DFT results

According to PET-MAD-S 1.6 (machine-learned potential), KNa2Sb in R3m has a shear modulus (Hill average) of 8.86 GPa, a Young's modulus (Hill average) of 21.41 GPa, an elastic constant C11 of 38.96 GPa, an elastic constant C12 of 8.44 GPa, an elastic constant C13 of 1.04 GPa and an elastic constant C33 of 19.61 GPa. At the PET-OMat-S (machine-learned potential) level, Mn₂Fe in C2/c shows a shear modulus (Hill average) of 111.1 GPa, a Young's modulus (Hill average) of 262.8 GPa, a Poisson's ratio (Hill average) of 0.182, a longitudinal speed of sound in a polycrystal of 5.744 km/s, a transverse speed of sound in a polycrystal of 3.579 km/s and an elastic Debye temperature of 535.0 K. According to SevenNet-l3i5 (machine-learned potential), ordered CdSe₀.₈Te₀.₂ in I4/m has a shear modulus (Hill average) of 25.02 GPa, a Young's modulus (Hill average) of 65.91 GPa, an elastic constant C11 of 95.10 GPa, an elastic constant C12 of 43.20 GPa, an elastic constant C13 of 41.95 GPa and an elastic constant C33 of 95.93 GPa. According to MACE-MPA-0 (machine-learned potential), Zr2PdAu3 in P4mm has a shear modulus (Hill average) of 46.22 GPa, a Young's modulus (Hill average) of 125.7 GPa, an elastic constant C11 of 161.2 GPa, an elastic constant C12 of 142.8 GPa, an elastic constant C13 of 114.4 GPa and an elastic constant C33 of 313.9 GPa. At the PET-OMAD-S (machine-learned potential) level, La2AlSi in Amm2 shows a shear modulus (Hill average) of 21.46 GPa, a Young's modulus (Hill average) of 57.40 GPa, a Poisson's ratio (Hill average) of 0.337, a longitudinal speed of sound in a polycrystal of 4.096 km/s, a transverse speed of sound in a polycrystal of 2.029 km/s and an elastic Debye temperature of 227.4 K. At the r2SCAN level, SrMg₂N₂ in P3̄m1 shows a shear modulus (Hill average) of 78.72 GPa, a Young's modulus (Hill average) of 188.1 GPa, an elastic constant C11 of 203.9 GPa, an elastic constant C12 of 51.98 GPa and an elastic constant C13 of 52.89 GPa. At the PBEsol level, Ga2Ge2O7 in Fd-3m shows a shear modulus (Hill average) of 64.06 GPa, a Young's modulus (Hill average) of 175.1 GPa, an elastic constant C11 of 461.2 GPa, an elastic constant C12 of 98.08 GPa, an elastic constant C44 of 26.16 GPa and a highest zone-centre vibration of the computed cell of 862.5 cm⁻¹. According to MACE-MPA-0 (machine-learned potential), Cd₄Bi₆O₁₃ in Amm2 has a shear modulus (Hill average) of 18.47 GPa, a Young's modulus (Hill average) of 50.01 GPa, a Poisson's ratio (Hill average) of 0.353, a longitudinal speed of sound in a polycrystal of 3.116 km/s, a transverse speed of sound in a polycrystal of 1.483 km/s and an elastic Debye temperature of 195.4 K. According to PET-OMat-S (machine-learned potential), Mg₂Sc₂Cd₃Zn in P4̄m2 has a shear modulus (Hill average) of 30.08 GPa, a Young's modulus (Hill average) of 76.84 GPa, an elastic constant C11 of 112.5 GPa, an elastic constant C12 of 11.30 GPa, an elastic constant C13 of 48.87 GPa and an elastic constant C33 of 74.30 GPa. At the PBEsol level, TaNbSi₂C₄ in P3m1 shows a shear modulus (Hill average) of 81.15 GPa, a Young's modulus (Hill average) of 215.7 GPa, an elastic constant C11 of 365.4 GPa, an elastic constant C12 of 111.9 GPa, an elastic constant C13 of 135.5 GPa and an elastic constant C33 of 397.9 GPa. At the PET-OMAD-S (machine-learned potential) level, Ca₄NSbTe in Cmcm shows a shear modulus (Hill average) of 32.83 GPa, a Young's modulus (Hill average) of 79.79 GPa, a Poisson's ratio (Hill average) of 0.215, a longitudinal speed of sound in a polycrystal of 4.770 km/s, a transverse speed of sound in a polycrystal of 2.874 km/s and an elastic Debye temperature of 322.4 K. At the PET-OMat-S (machine-learned potential) level, CdHg3SSe2Te in Cm shows a shear modulus (Hill average) of 13.71 GPa, a Young's modulus (Hill average) of 36.97 GPa, a highest zone-centre vibration of the computed cell of 233.6 cm⁻¹, an energy of mixing from Cd4SSe2Te and Hg4SSe2Te in the I-42m structure of 3.339 meV/atom, a Poisson's ratio (Hill average) of 0.349 and a longitudinal speed of sound in a polycrystal of 2.924 km/s.